Calculated properties

Calculations on ScCo4Al8 (I4/mmm) with PET-OMat-S (machine-learned potential) yield an atomic volume of 13.9 Å³/atom. Calculations on GeO$_6$Si$_2$ (C222) (+1.5% equibiaxial strain in (001)) with SevenNet-l3i5 (machine-learned potential) yield an atomic volume of 15.0 Å³/atom. With DFT-PBEsol, we obtain for ordered Mg$_{0.2}$Cd$_{0.8}$Se (I$\bar{4}$m2) an atomic volume of 27.8 Å³/atom. With MACE-MPA-0 (machine-learned potential), we obtain for Ga$_2$LaO$_6$Y (R32) an atomic volume of 11.8 Å³/atom. Calculations on C$_2$HfNb (P4/mmm) (+3% equibiaxial strain in (001)) with DFT-PBEsol yield an atomic volume of 12.1 Å³/atom. Calculations on ordered W$_{0.5}$Mo$_{0.5}$O$_3$ (Cmcm) (-1.5% equibiaxial strain in (001)) with DFT (LDA) yield an atomic volume of 13.3 Å³/atom. Calculations on ordered Cd$_{0.5}$Hg$_{0.5}$Se (Pmn2$_1$) with PET-MAD-S 1.6 (machine-learned potential) yield an atomic volume of 29.3 Å³/atom. Calculations on Cd$_6$S$_2$Se$_3$Te (P3m1) with WC yield an atomic volume of 27.7 Å³/atom.